At the r2SCAN level, Sc4C7 in P2_1/c, monoclinic shows an elastic constant (C46) of 8.8 GPa.
At the r2SCAN level, Sr3Zn2In4 in C2/m, monoclinic shows an elastic constant (C11) of 68.9 GPa, an elastic constant (C12) of 22.2 GPa, an elastic constant (C13) of 20.4 GPa, an elastic constant (C22) of 98.0 GPa, an elastic constant (C23) of 19.8 GPa and an elastic constant (C33) of 69.9 GPa.